SiH$_{3}$CH$_{3}$* → CH$_{3}$* + SiH$_{3}$* step on a mixed Co/Si-terminated CoSi(100) slab carrying 3.4 co-adsorbed CO per nm², 1.17 nm² cell by RPBE//rev-vdW-DF2 (remark: the clean surface was searched harder than the layer; the clean surface's value is doubtful) → energy of the transition state less that on the clean surface, both relative to the gas 0.04 eV
surface reaction Ru(dmpd)2* -> Ru(CH$_{3}$C(CH)CHC(CH$_{2}$)CH$_{3}$)(dmpd)* + H* over the (10-15) facet of Ru precovered with 5.9 NH per nm², 1.69 nm² cell, dmpd: 2,4-dimethylpentadienyl by optB88-vdW//rev-vdW-DF2 (remark: the same calculation in rev-vdW-DF2 missed its lab check on clean surfaces' barriers; the layer rearranges into a higher form than its reference, and a lower one may exist; the search may have missed a lower arrangement of the layer; it binds differently on the clean surface) → energy of the transition state less that on the clean surface, both relative to the gas 3.04 eV
the reaction AlH3(N(CH3)3)* → AlH2(N(CH3)3)* + H* on Al/Rh-terminated RhAl(110) precovered with 15.8 Rh per nm², 1.01 nm² cell by rev-vdW-DF2 (remark: this method missed its lab check on clean surfaces' barriers; the clean surface's value is doubtful) → energy of the transition state less that on the clean surface, both relative to the gas -0.58 eV
HCOOH* dissociation to HCOO* and H* on the PhEt-covered Mo(321) surface (1.2 PhEt/nm²), 1.67 nm² cell, PhEt: ethylbenzene by optB88-vdW//rev-vdW-DF2 (remark: the same calculation in rev-vdW-DF2 missed its lab check on clean surfaces' barriers; the clean surface's cell may differ in width) → energy of the transition state less that on the clean surface, both relative to the gas -0.29 eV
elementary step Si$_{3}$H$_{8}$* → SiH$_{3}$SiHSiH$_{3}$* + H* on tetragonal MoSi$_{2}$(112) (Si termination) with C$_{6}$H$_{6}$ pre-adsorbed at 1.8 per nm², 1.65 nm² cell by r²SCAN+rVV10//rev-vdW-DF2 (remark: the same calculation in rev-vdW-DF2 missed its lab check on clean surfaces' barriers; the clean surface's cell may differ in width; it binds differently on the clean surface) → energy of the transition state less that on the clean surface, both relative to the gas 0.17 eV
reaction Ir(C2H4)2(acac)* → Ir(CH3C(O)CC(CH3)O)(C2H4)2* + H* on Ir(211) precovered with 2.2 Si per nm², 1.82 nm² cell, acac: acetylacetonate by rev-vdW-DF2 (remark: this method missed its lab check on clean surfaces' barriers; the clean surface's value is doubtful; it binds differently on the clean surface) → energy of the transition state less that on the clean surface, both relative to the gas -0.65 eV
reaction Rh(acac)(cod)* → Rh(cyclo[CCH2CH2CHCHCH2CH2CH])(acac)* + H* on Rh(211) precovered with 11.2 B per nm², 1.78 nm² cell, acac: acetylacetonate, cod: 1,5-cyclooctadiene by optB88-vdW//rev-vdW-DF2 (remark: the same calculation in rev-vdW-DF2 missed its lab check on clean surfaces' barriers; the clean surface was searched harder than the layer; it binds differently on the clean surface) → energy of the transition state less that on the clean surface, both relative to the gas 0.83 eV
the reaction Si2H6* → 2 SiH3* on Si-terminated CoSi2(111) precovered with 3.4 (EtCp) per nm², 1.49 nm² cell by RPBE//rev-vdW-DF2 (remark: the layer has a lower arrangement that the search missed; DFT didn't follow the whole path; the clean surface's cell may differ in width) → energy of the transition state less that on the clean surface, both relative to the gas 2.25 eV
reaction NiCp2* → Ni(Cp)* + (Cp)* on Ni/Si-terminated NiSi(111) precovered with 3.9 I per nm², 1.54 nm² cell by RPBE//rev-vdW-DF2 (remark: the layer rearranges into a higher form than its reference, and a lower one may exist; DFT didn't follow the whole path; the clean surface's value is doubtful) → energy of the transition state less that on the clean surface, both relative to the gas 1.24 eV
reaction Sc(Me-amd)Cp2* → Sc(CH3NC(CH3)NCH2)Cp2* + H* on Al/Sc-terminated Al3Sc(111) precovered with 15.3 Al per nm², 2.03 nm² cell, Me-amd: N,N'-dimethylacetamidinate by rev-vdW-DF2 (remark: this method missed its lab check on clean surfaces' barriers; the surface itself rearranges; the layer rearranges into a higher form than its reference, and a lower one may exist; the clean surface was searched harder than the layer; only an estimate, as no saddle converged) → energy of the transition state less that on the clean surface, both relative to the gas 0.53 eV
surface reaction NbBr$_{5}$(a) → NbBr$_{4}$(a) + Br(a) on the Si termination of NbSi$_{2}$(10-12) in the presence of 13.7 preadsorbed Si atoms per nm², 1.53 nm² cell by optB88-vdW//rev-vdW-DF2 (remark: the same calculation in rev-vdW-DF2 missed its lab check on clean surfaces' barriers; the layer has a lower arrangement that the search missed; the barrier may be too high, as the path starts above the reactants' lowest state; the surface itself rearranges; the clean surface was searched harder than the layer) → energy of the transition state less that on the clean surface, both relative to the gas 1.11 eV
SiCl$_{4}$* dissociation to SiCl$_{3}$* + Cl* on the (110) face of Si-terminated Mo$_{3}$Si carrying 3.7 N(CH$_{3}$)$_{2}$ per nm², 1.35 nm² cell by optB88-vdW//rev-vdW-DF2 (remark: the same calculation in rev-vdW-DF2 missed its lab check on clean surfaces' barriers; the search may have missed a lower arrangement of the layer; DFT didn't follow the whole path; the clean surface's value is doubtful) → energy of the transition state less that on the clean surface, both relative to the gas 0.89 eV
the reaction WOF4* + Si* → WOF3* + SiF* on Si-terminated tetragonal WSi2(112) precovered with 12.9 O per nm², 1.24 nm² cell by optB88-vdW//rev-vdW-DF2 (remark: the same calculation in rev-vdW-DF2 missed its lab check on clean surfaces' barriers; the barrier may be too high, as the path starts above the reactants' lowest state; the surface itself rearranges; the layer rearranges into a higher form than its reference, and a lower one may exist; may include a further rebuilding of the surface; the clean surface was searched harder than the layer; it binds differently on the clean surface) → energy of the transition state less that on the clean surface, both relative to the gas 3.60 eV